Simulation summary

crystal	system	method	remark	result
the aqueous cleavage of the P-O bond of PO(OH)2-OSi(OH)3 (a cluster model of phosphosilicate glass) by H3PO4	3 further explicit waters, etchant at 1 mol/L, direct path with no adduct	ωB97M-V/SMD//B3LYP-D4	this method missed its lab check	relative Gibbs energy of the pre-reactive complex (25 °C, separated reactants as zero) -8.0 kJ/mol; Gibbs energy of the transition state relative to the separated reactants (P-O forms, P-O breaks and H transfer, 25 °C) 145.0 kJ/mol; Gibbs free energy of the product complex relative to the separated reactants at 25 °C 12.7 kJ/mol
bare (110) face of tungsten	reaction [C2H5O]* + MoOCl4 → Cl* + [C2H5O]MoOCl3 at a full inhibitor layer of ethanol (bound by EtOH → C2H5O* + ½ H2; 6.7 per nm²), 1.48 nm² periodic slab, gas held at 10 Pa	transition-state theory on rev-vdW-DF2//r2SCAN+rVV10	not checked against measurements; a lower path may exist; each molecule is taken to wait as the bound ion; with estimated vibrations	decadic logarithm of the reaction probability per incident molecule at 400 °C 0.0